Simulation summary

detailed balance with unit sticking on RPBE//rev-vdW-DF2 gives CH₃CH₂CHCH₂/Ir(211) (remark: the same calculation in rev-vdW-DF2 missed its lab check on binding energies) a log10 of the thermal desorption rate constant k_des in s⁻¹ at 200 °C of 7.0, a log10 of the thermal desorption rate constant k_des in s⁻¹ at 300 °C of 8.8 and a log10 of the thermal desorption rate constant k_des in s⁻¹ at 400 °C of 10.1.

B3LYP-D4/C-PCM predicts that the second transition state in the aqueous oxidation of the Ga-P bond of GaCl2(H2O)-PH2 (a cluster model of GaP) by H2O2 (3 further explicit waters, etchant at 1 mol/L, multistep oxidation; at this point: H transfer) has an interatomic distance r(Ga-P) for the bond to the departing group of 2.398 Å and an abs(ν_imag) of 428 1/cm.

transition-state theory on rev-vdW-DF2//r2SCAN+rVV10 gives the reaction PH2* → PH* + H* (decomposition of an adsorbed fragment; the group's H moves to a surface C atom that is bonded to its site) at two bonded surface atoms (Si-PH2 and bare C) on 4H-SiC (112̄0) surface with the remaining sites H-covered (1.07 nm² cell) (remark: r2SCAN+rVV10 missed its lab check on barriers) a log10(k/s⁻¹) at 1100 °C of 9.8, a log10(k/s⁻¹) at 1350 °C of 10.3 and a log10(k/s⁻¹) at 1600 °C of 10.7.

PBEsol on r2SCAN+rVV10 geometries gives a tetragonal BaTiO₃(001) thin film (space group P4mm) with aluminum (001) top and bottom electrodes shorted together (17 cation planes thick, ending in BaO, fcc Al strained to fit the film, abrupt single-domain model) (remark: the same calculation in HSE06 missed its lab check; an electrode reconstructed; sensitive to spin; carriers spilled into the film in r2SCAN+rVV10, so barriers and fields reflect a pinned band edge, not the interface; rough, as the potential in the film isn't linear) an electron Schottky barrier height with polarization pointing away from the interface of -0.41 eV, an electron SBH at the interface on the head side of the polarization vector of -0.42 eV, a p-type Schottky barrier with polarisation pointing away from the interface of 2.18 eV and an EF − EV at the interface that the polarisation points towards of 2.20 eV.

DFT-r2SCAN predicts that an O atom (bonded to 3 In and 1 Ga; 2.68 Å from the defect) at an O vacancy holding two H (charge +2; as one H on metal and a hydroxyl; the missing O was bonded to 2 In and 1 Ga; nearest metals Ga at 1.8 Å, In at 2.3 Å, In at 2.4 Å, Ga at 3.2 Å and In at 3.4 Å) in amorphous InGaZnO₄ with a low mass density of 5.24 g cm⁻³ (remark: such values missed their lab check; a learned potential made the glass) has a ¹⁷O NMR quadrupolar coupling parameter C_Q of 2.47 MHz and an electric-field-gradient (EFG) asymmetry η of 0.69.

r2SCAN on r2SCAN+rVV10 geometries predicts that a Cl atom (bonded to Ga of the surface) of reacted BCl3 (split into BCl2 (on N) and Cl (on Ga)) on clean GaN(101̄0) slab (coverage 1.01 per nm²) (remark: other products may be lower) has a ground-state q_Bader(Cl) of -0.64 e, a Q_Bader of Cl (final state, incl. core-hole charge) of 0.08 e and an increase in the adsorbate's Bader electron population with the core hole (an overestimate of the charge transfer) of 0.25.

harmonic transition-state theory on r2SCAN+rVV10//rev-vdW-DF2 predicts that the surface reaction Al(N(CH₃)₂)[MeC(NMe)2]* → Al(N(CH₃)₂)* + MeC(NMe)2* on IrAl(110) terminated by Al and Ir (Me-amd: N,N'-dimethylacetamidinate) (remark: the same calculation in rev-vdW-DF2 missed its lab check on barriers; DFT didn't follow the whole path) has a log10 kf(200 °C) in s⁻¹ of 2.2, a log10 kf(300 °C) in s⁻¹ of 3.9, a log10 kf(400 °C) in s⁻¹ of 5.1 and a log10(k_rev/s⁻¹) at 300 °C, per site at unit coverages of 7.0.

DFT-r2SCAN gives a free-standing 1.18 nm thick (001) film of NbAs in I41md (8 atomic layers, unlike faces with the top one Nb-terminated, with 8.3 N atoms/nm² adsorbed in an ordered layer on the top face, 300 K, current along the less conductive in-plane <100> axis) (remark: not checked against measurements) a Sharvin conductance per unit width of 4.74 G₀/nm, an area-specific ballistic conductance G_bal/A of 0.311 ×10¹⁵ S/m², a ballistic conductance per unit area normalised by its bulk value of 6.17 and an electrical conductivity normalized to the bulk value for the same constant relaxation time of 4.26.

DFT-r2SCAN predicts that an O atom (bonded to 3 In and 1 Zn at 2.09 to 2.22 Å) in a-In-Zn-O (cation ratio In:Zn = 2:1) (defect-free, quenched sample 2) (remark: such values missed their lab check; a learned potential made the glass) has a ¹⁷O NMR quadrupolar coupling parameter C_Q of 1.25 MHz and an electric-field-gradient (EFG) asymmetry η of 0.58.

DFT-r2SCAN gives a Ga atom (bonded to 5 O; 2.91 Å from the defect) (the higher in coupling of 2 such) at an O vacancy holding two H (charge 0; as two H on metals; the missing O was bonded to 3 Ga; nearest metals Ga at 1.6 Å, Ga at 1.8 Å, Ga at 2.7 Å, Ga at 2.8 Å and Ga at 3.4 Å) in amorphous Ga2O3 (remark: such values missed their lab check; a learned potential made the glass) a NQCC C_Q for Ga-71 of 17.3 MHz and an electric-field-gradient (EFG) asymmetry η of 0.54.

DFT-r2SCAN gives Ru at an W site in a-W₃₉Si₂₃N₃₈ (mean over sites) (remark: not checked against measurements; a learned potential made the glass) a substitution energy with bulk Ru and bulk W as reference states of -0.24 eV.

r2SCAN on HSE06 geometries gives carbon on the silicon site paired with carbon on the silicon site in beta-silicon nitride (charge +1, spin 1/2, about Cs symmetry, nucleus: N with 3 Si at 1.73 to 1.74 Å, 2.79 Å from the atom with the most spin, mean of 2 alike) a CQ(¹⁴N) of -1.95 MHz and a N↑ − N↓ in the atom's Voronoi cell of 0.051 electrons.

r2SCAN+rVV10 predicts that a full inhibitor layer of hexanethiol (bound by HexSH → C6H13S* + ½ H2) on TiN (100), bare (1.78 nm² cell, 5.6 molecules per nm²) has an E_vac − EF of 3.75 eV.

RPBE predicts that Pd_3/(2×2)-O/Ru(0001) (θ_O = 0.25 ML, O at hcp sites) (lowest form found, unreacted with the surface) (remark: the same calculation in r2SCAN+rVV10 missed its lab check; rests on an intact structure that is metastable against reacting with the surface) has an Eb/n relative to isolated adatoms (positive = attractive) of 0.04 eV, a reaction energy for cluster(N) → cluster(N−1) + isolated adatom, all adsorbed of 0.21 eV and an E_bind per atom, free-atom reference (positive = stable) of 2.67 eV.

r2SCAN+rVV10 predicts that a 6-atom In cluster on monolayer MoS2 (lowest form found, unreacted with the surface) (remark: this method missed its lab check; a larger cell may hold a lower, longer shape; the program warned about an electronic state) has a reaction energy for cluster(N) → cluster(N−1) + isolated adatom, all adsorbed of 0.87 eV.

harmonic transition-state theory on optB88-vdW//rev-vdW-DF2 gives the elementary step Al(CH₃)₂ClI* + ScI₂* → Al(CH₃)ClI* + Sc(CH₃)I₂* on Al/Sc-terminated Al₃Sc(111) (remark: the same calculation in rev-vdW-DF2 missed its lab check on barriers; close to its periodic image, so may depend on the cell's size; the barrier may be too low, as DFT didn't follow the whole path; only an estimate, as no saddle converged) a log10(k_rev/s⁻¹) at 300 °C, per site at unit coverages of -0.4.

LAK on r2SCAN geometries predicts that an O atom (bonded to 3 In; to 4 In without the defect; 3.21 Å from the defect) at an O vacancy holding two H (charge +2; as one H on metal and a hydroxyl; the missing O was bonded to 3 In and 1 Ga; nearest metals Ga at 1.7 Å, In at 2.3 Å, In at 2.6 Å, In at 2.9 Å and In at 3.3 Å) in a-In–Ga–Zn–O with cation ratio In:Ga:Zn = 3:1:1 (remark: such values missed their lab check; a learned potential made the glass) has a ¹⁷O NMR quadrupolar coupling parameter C_Q of -5.18 MHz.

r2SCAN-D4//ωB97X-D3(BJ) predicts that Cl⁺ fragment ion production via e⁻ + GeClBr₂ → GeBr₂ + Cl⁺ + 2e⁻ in the gas phase (remark: not checked against measurements) has a 0 K thermochemical threshold energy of 15.24 eV.

DFT-r2SCAN predicts that a Zn atom (bonded to 4 O; 3.14 Å from the defect) at an O vacancy (charge +2; the missing O was bonded to 2 In and 2 Zn; nearest metals Zn at 2.1 Å, In at 2.3 Å, In at 2.5 Å, Zn at 3.0 Å and Zn at 3.1 Å) in amorphous In-Zn oxide (In:Zn = 1:1) (remark: such values missed their lab check; a learned potential made the glass) has a zinc-67 quadrupolar coupling C_Q of 30.6 MHz and an electric-field-gradient (EFG) asymmetry η of 0.30.

ωB97M-V//PBE0-D3(BJ) gives the gas-phase reaction SiH3Br → SiH3 + Br a bond dissociation energy at 298 K (as an enthalpy) of 381.1 kJ/mol, a Gibbs free energy of reaction at 298 K and 1 bar of 342 kJ/mol, a Gibbs free energy of reaction at 500 K and 1 bar of 316 kJ/mol and a Gibbs free energy of reaction at 700 K and 1 bar of 290 kJ/mol.

DFT-r2SCAN gives wurtzite ZnO alloyed with Mg at 50% of the cation sites (stress-free, one quasi-random Zn24Mg24O48 cell) (remark: not checked against measurements) a square of the thickness-mode electromechanical coupling factor kt of 14.7 %.

r2SCAN+rVV10//rev-vdW-DF2 gives the CHNH* → CH* + NH* step on Si-terminated RhSi(011), MnP prototype, with b < a < c (remark: not checked against measurements) a ΔE of reaction with adsorbates at infinite separation of 1.32 eV.

LDA on r2SCAN+rVV10 geometries predicts that La in place of Hf at the 180° domain wall on (100) in polar orthorhombic (Pca21) HfO2 (with the tetragonal pattern kept and the polar layers in register, charge -1, defect at (0, 0, 0) of the non-polar parent's cell, one defect per 51 Å² of wall, wall moving with oxygen staying in its cation tetrahedron) (remark: not checked against measurements; the wall slides freely from some places; the fixed cell favours places midway through a step; depends on the cell's width; uncorrected for its images' field, which can attract the wall) has a highest overall energy barrier for domain-wall motion past the defect in the easier direction of 0.481 eV and an overall DW propagation barrier across the defect site (harder direction) of 0.488 eV.

transition-state theory on optB88-vdW//r2SCAN+rVV10 gives the reaction [C4H9O3P]H* + Hf(NMe2)4 → [C4H9O3P]Hf(NMe2)3* + HNMe2 (Hf(NMe2)4 = tetrakis(dimethylamido)hafnium) at a full inhibitor layer of butylphosphonic acid (bound by BuPO3H2 + OH* → PC4H10O3* + H2O; 5.6 per nm²) on Cu₂O(100) with 5.6 bridging OH/nm² (model of native copper oxide) (1.43 nm² cell, gas at 10 Pa) (remark: not checked against measurements; from a constrained structure, not a true saddle; with estimated vibrations) an Arrhenius activation energy of the surface reaction starting from the adsorbed state at 250 °C of 5.65 eV, a lg(k/s⁻¹) for the reaction starting from the adsorbed state, 250 °C of -44.5 and a log10 of the probability of reaction per gas-surface collision at 250 °C of -57.4.